According to r2SCAN, BiCa2LaO6 [R-3, No. 148] has a lowest optical phonon at the zone centre (negative if imaginary) of 126.6 cm⁻¹.
At the PBEsol level, PtCo2CuRuAl5 [Cm] (-1.5% uniaxial strain along [010]) shows a volume of 14 Å³ per atom.
At the PBEsol level, Mg4Ta2Ni3Pd3 [P4/mmm] shows a bulk modulus of 124 GPa.
At the PBEsol level, CdGa3 [Cmmm, No. 65] (+2% uniaxial strain along [010]) shows a density of states within about 0.2 eV of the Fermi level of 0.349 states/eV per atom, a mean Fermi velocity of 12.02 10⁵ m/s and a uniaxial stress, positive in tension of 1.301 GPa.